compound	theory	remark	result
*Mo(NH)F3 → *MoF3 + *NH on β-Mo2N(001) (Mo/N-terminated)	rev-vdW-DF2	-	length of the breaking Mo-N bond in the transition state 2.78 Å; modulus of the imaginary harmonic frequency of the transition structure on a rigid slab 74 1/cm; net charge on the adsorbate at the saddle point (Bader partitioning) -1.76 e; zero-point vibrational energy correction to the forward reaction barrier -0.04 eV
reaction Mo((CH3)3CN)(N(CH3)2)* → Mo((CH3)3CN)* + N(CH3)2* on Mo(110)	rev-vdW-DF2	-	length of the breaking Mo-N bond in the transition state 2.72 Å; modulus of the imaginary harmonic frequency of the transition structure on a rigid slab 65 1/cm; net charge on the adsorbate at the saddle point (Bader partitioning) -1.11 e; zero-point vibrational energy correction to the forward reaction barrier -0.04 eV
reaction Mo(CH3NCH2)(N(CH3)2)3* → Mo(N(CH3)2)3* + CH3NCH2* on Si-terminated tetragonal MoSi2(112)	rev-vdW-DF2	the saddle has no imaginary mode on a rigid slab; the surface itself rearranges	length of the breaking Mo-N bond in the transition state 2.58 Å; net charge on the adsorbate at the saddle point (Bader partitioning) -1.96 e; zero-point vibrational energy correction to the forward reaction barrier 0.01 eV